Computed values

the reaction cyclo[CH(Si)CHCHCHCH]* → (Cp)* + Si* on Ru/Si-terminated CsCl-type RuSi(110) was studied in r2SCAN+rVV10//rev-vdW-DF2 (remark: not checked against measurements), where its reaction energy relative to isolated adsorbed species, without coadsorbate interactions equals 0.42 eV.

Within B2GP-PLYP-D3(BJ)//ωB97X-D3(BJ), the gas-phase dissociative ionization e⁻ + FeI(CO)2 → Fe(CO)2 + I⁺ + 2 e⁻ (remark: not checked against measurements; the double hybrid and the other functionals disagree; includes a large, rough spin-orbit shift; spin-contaminated) is found to have a thermodynamic threshold (T = 0 K) of 12.71 eV.

Pca21-phase ZrO₂ doped with 12.5% Y and 6.25% Ce (cation-site basis) and containing 3.12% compensating O vacancies (O-site basis) (zero stress, single Zr₂₆Y₄Ce₂O₆₂ SQS, lowest-energy unconstrained switching path found, 32 f.u. reversed) was studied in HSE06 on r2SCAN+rVV10 geometries (remark: not checked against measurements; the polar phase is strongly distorted), where its polarization switching barrier equals 8.1 meV per formula unit.

the aqueous equilibrium [Cu(HO2)(H2O)4]⁺ + HO2⁻ ⇌ [Cu(HO2)2(H2O)3] + H2O (ligand, in any protonation state: peroxide) was studied in PBE0-D3(BJ)/SMD//B3LYP-D4 with no outer waters (remark: the same calculation in ωB97M-V/SMD missed its lab check; the method's mean absolute error on like measurements is 8.8 log units), where its decadic logarithm of the complexation constant at 25 °C equals 12.2.

Al₀.₇₅Sc₀.₂₅N constrained to the flat-layered hexagonal structure and containing 12.5% Ca on a cation basis plus compensating V_N on 4.17% of the N sublattice (unstressed, disorder represented by a single Al₃₀Sc₁₂Ca₆N₄₆ quasirandom cell) was studied in LDA (remark: not checked against measurements; an electronic state is unsure), where its lattice parameter a equals 3.460 Å and its c equals 4.273 Å.

the gas-phase dissociative ionization e⁻ + TaCl3(OEt) → TaCl2(OEt) + Cl⁺ + 2 e⁻ was studied in PBE0-D3(BJ)//ωB97X-D3(BJ) (remark: not checked against measurements), where its thermodynamic threshold (T = 0 K) equals 17.34 eV.

Within r²SCAN, regular network O atom close to the interface of amorphous SiO₂ on amorphous InGaZnO₄ (3.2 Å into the amorphous SiO2 from interface 1, total charge +1, reaction: O-H → H on another O, sought towards the channel's middle) (remark: one path at one site in one model; may include a change elsewhere in the stack; not checked against measurements) is found to have an ETS − EIS of 0.72 eV, an energy of the transition state relative to the final state of 1.89 eV and a ΔE = E_final − E_initial of -1.17 eV.

ZnEt2 adsorbed on bare Ge(100), with buckled dimers (p(2×2)) (coverage 0.78 per nm², intact) was studied in rev-vdW-DF2//r2SCAN+rVV10 (remark: the same calculation in r2SCAN+rVV10 missed its lab check; at best metastable, as a reacted form is lower in r2SCAN+rVV10), where its energy of adsorption, negative when adsorption is favorable equals -0.75 eV.

Within HSE, an Oᵢ center in InAl₇N₈ (Cm) (ordered phase of the alloy) (remark: a lower state may be missing; this method missed its lab check) is found to have a most positive thermodynamically stable charge state of 1 e and a lowest value of q among the stable charge states of -2 e.

Within GGA-PBEsol, anatase-phase TiO₂ with 2 Gd substituted for Ti and 1 O atom removed in a cell of 16 formula units (lowest-energy configuration found, zero stress, space group P1) (remark: not checked against measurements; the anatase cell is probably only metastable; 4f levels left out) is found to have a calculated band-gap energy of 2.21 eV.

Within r²SCAN, an additional rhenium atom in the amorphous Ta₃₆Si₁₄N₅₀ matrix (atom relaxed after insertion at the largest voids, unweighted mean over sites) (remark: a learned potential made the glass) is found to have a Bader charge of Re at its equilibrium site of 0.04 e, an atoms-in-molecules (AIM) volume of Re at its stable site of 17.1 Å^3, a magnetic moment on Re at its relaxed site of 0.0 μB and a first-neighbour distance of the Re atom at its local energy minimum of 2.06 Å.

Within r²SCAN, a nearest-neighbor Si_Al–Hᵢ pair in sapphire (Al₂O₃) (charge 0, C1 symmetry, local vibrational mode: the 2nd highest of 3, a bend or wag of H across its bond to Si) (remark: the structure may be metastable in r2SCAN) is found to have a harmonic wavenumber of 1197 cm-1 and a harmonic LVM frequency ω with ³⁰Si instead of ²⁸Si as the defect Si atom of 1196 cm-1.

Si on Ga's site next to interstitial H in zinc-blende GaAs (F-43m) (charge 0, C3v symmetry, local vibrational mode: the 2nd highest of 3, a bend or wag of H across its bond to Si, 2-fold degenerate) was studied in r²SCAN, where its H→D isotope shift of the defect's harmonic vibrational frequency equals -256.8 cm-1 and its harmonic isotopic frequency ratio ω_H/ωD (D substituted for the H atom of the defect) equals 1.404.

A Crᵢ center in zinc-blende AlP (F4̄3m) was studied in HSE (remark: a lower state may be missing; a charge may not be stable; this method missed its lab check on levels), where its zero-phonon line for electron capture in charge state +2 equals 2.13 eV, its relaxation energy E_rel (electron capture, initial charge +2) equals 0.22 eV, its avg. phonon energy (e⁻ capture at q = +2) equals 49 meV, its S (Huang–Rhys, lower bound) for e⁻ capture at q = +2 equals 4.6, its classical electron capture barrier for charge state +2 equals 4.07 eV and its free-to-bound emission peak (radiative electron capture, initial q = +2) equals 1.91 eV.

Within ωB97M-V//ωB97X-D3(BJ), the fragmentation of gaseous NbI₃⁺ to NbI₂⁺ and a neutral I atom (remark: not checked against measurements; includes a large, rough spin-orbit shift) is found to have a ΔE of dissociation at 0 K of 2.90 eV.

Within r²SCAN, Ir on Si's site in α-quartz SiO2 (P3221) (net spin 2 μB at charge +1 and 3 μB at charge 0, in a metastable form at charge +1) (remark: such values missed their lab check) is found to have an emission bandwidth at 0 K for electron capture by a center of charge +1 of 0.56 eV.

the antipolar Pbca polymorph of ZrO₂ co-substituted with aluminum (12.5% of metal sites) and titanium (6.25% of metal sites) and compensated by oxygen vacancies (3.12% of oxygen sites) (unstressed, disorder represented by a single Zr₂₆Al₄Ti₂O₆₂ quasirandom cell) was studied in r2SCAN+rVV10, where its cell volume per cation equals 32.62 Å^3.

an unsupported (111) nanosheet comprising 5 cationic layers of m-Hf₀.₅Zr₀.₅O₂ (P21/c) (alternating Hf and Zr planes, 6 H₂O adsorbed per 49 Å² cell on each surface) was studied in r2SCAN+rVV10 (remark: not checked against measurements; some molecules are loosely bound and turn easily; sensitive to the arrangement of H; the k-mesh can miss a band edge), where its electron affinity (EA) from the bulk conduction band minimum, higher-vacuum-level face equals 1.87 eV and its electron affinity E_vac − EC (bulk EC, lower of the two faces' vacuum levels) equals 1.83 eV.

Within ωB97M-V/SMD//B3LYP-D4, silicon–nitrogen bond rupture in a cluster model of polysilazane or hydrogen-rich nitride, SiH₃-NHSiH₃, through acid hydrolysis with the H₃O⁺ ion in aqueous media (explicit solvation by 3 further H2O, 1 mol dm⁻³ etchant, associative mechanism as an alternative to the lowest route found) (remark: this method missed its lab check; rough, as a constrained structure stands in for a saddle; ωB97M-V's Si-N barriers are far below those from measured etch rates) is found to have a ΔG‡ at 25 °C (maximum rise in G from the reactants or any prior minimum) of 38.9 kJ/mol.

Within rev-vdW-DF2, cyclo[C(O)CH₂CHCHCHCHCHCH](ads) on Cu(111) (remark: this method missed its lab check on binding energies) is found to have a Gibbs free energy change on adsorption (harmonic) at 200 °C and 10 Pa of 0.22 eV, a Gibbs free energy change on adsorption (harmonic) at 300 °C and 10 Pa of 0.51 eV and a Gibbs free energy change on adsorption (harmonic) at 400 °C and 10 Pa of 0.80 eV.

The reaction [C6H6N]* + Ru(tmm)(CO)3 → [C6H6N]Ru(tmm)(CO)2* + CO (Ru(tmm)(CO)3 = tricarbonyl(trimethylenemethane)ruthenium) at a full inhibitor layer of aniline (bound by aniline + OH* → C6H6N* + H2O; 3.8 per nm²), less one molecule per cell, on disordered RuO₂ layer on Ru(0001), with 3.8 OH per nm² (a model of ruthenium's native oxide) (cell footprint 1.57 nm²) was studied in r2SCAN+rVV10 (remark: not checked against measurements; a spectator ligand has slipped on or left its metal; one patch of a glass that a learned potential made), where its ΔE, separated reactants → separated products equals 1.36 eV.

A nearest-neighbor Cl_C–Oᵢ pair in 4H-SiC (4H polytype, charge 0, spin 1/2, on the quasi-cubic site of C, about Cs symmetry, nucleus: Si with 4 C at 1.90 to 1.91 Å, 3.38 Å from the atom with the most spin) was studied in DD-PBE0 on HSE06 geometries, where its spin-up minus spin-down electron count in the atom's Voronoi cell equals 0.017 electrons.

Within r2SCAN+rVV10, NH₃ on AlN(0001) where there are three F to every four outermost Al atoms (non-dissociative adsorption, θ = 1.00 nm⁻²) (remark: not checked against measurements; the slab has an unscreened polarization field; a bond of the surface opens) is found to have an energy of adsorption, negative when adsorption is favorable of -2.81 eV.

Within optB88-vdW//rev-vdW-DF2, the elementary step H₂* → 2H* on the Mo(110) surface (remark: not checked against measurements) is found to have a reaction energy relative to isolated adsorbed species, without coadsorbate interactions of -0.99 eV.